Formula	Case	Functional	Remark	Smallest Ti-Al spacing around the Ti solute [Å]	Smallest Ti-Ta spacing around the Ti solute [Å]	Smallest Ti-Ni spacing around the Ti solute [Å]	q_Bader of the Ti solute [e]	m_Hirshfeld of the Ti solute [μB]	Voronoi atomic volume of segregated Ti [Å3]
Ti substituting for Ni at the coincidence interface of NiAl(110) with bcc Ta(110)	most stable site, one solute atom per 0.70 nm², matched at 2:3 surface cells, rotated by 0°, Ta strained by 0.1% and 0.1%	r²SCAN	an idealized interface, with no sites tried inside the Ta	2.61	2.64	2.88	0.82	0.00	14.8